Computed values

Within PET-OMAD-S+D3(BJ) (machine-learned potential), InGa3Al2Sb6 in #25 is found to have an elastic Debye temperature of 237.1 K.